DFT results

unpassivated InP(110) surface, etch step CH3F(g) → CH3 (on 1 P) + F (on 1 In) (CH3F breaking its C-F bond), 1.47 nm² cell; r2SCAN+rVV10; fluorine-carbon distance in the transition-state geometry, for the bond that breaks 1.81 Å; minimum possible magnitude of the TS imaginary frequency 503 cm-1
tetragonal SrTiO$_{3}$(001) exposing a bare SrO surface plane, etch step CH3F(g) → CH3 (on 1 O) + F (on 2 Sr), with the surface's Ti-O parted (CH3F breaking its C-F bond), 1.21 nm² cell; r2SCAN+rVV10; fluorine-carbon distance in the transition-state geometry, for the bond that breaks 1.87 Å; minimum possible magnitude of the TS imaginary frequency 591 cm-1